DFT results

Crystal  Space group  Functional  Bulk modulus [GPa]  observed
Ba₃KPt₈  R3m, rhombohedral  DFT (r2SCAN)  116  -
CdC4N2H14Br4  P21/c  r²SCAN+D4  20  -
BiPd₂Tb₅  I4/mcm, tetragonal  DFT (r2SCAN)  66  -
Cu2SnTe2S  Imm2  r²SCAN+rVV10  61  -
BaCu2SnS4  P3121  r²SCAN+rVV10  62  -
AlO₄P  Pnma, orthorhombic  r²SCAN+U  95  AlO4P (berlinite, P3121): bulk modulus 29.3 GPa (298 K, adiabatic, constant electric field)
IrLa₂O₆  P2₁/c, monoclinic  DFT-PBEsol  80  -
CdCo₄Mg₃O₃₂P₈Sr₄  P1, triclinic  r²SCAN+U  93  -
Ag2VO2(AsO4)  P-1  DFT (r2SCAN)  63  -
GeSTh  I4/mmm, tetragonal  r²SCAN+rVV10  109  -
BRh₃Sn  P4/mbm, tetragonal  DFT (r2SCAN)  217  -
D019 InNi₃  -  DFT-PBEsol  175  -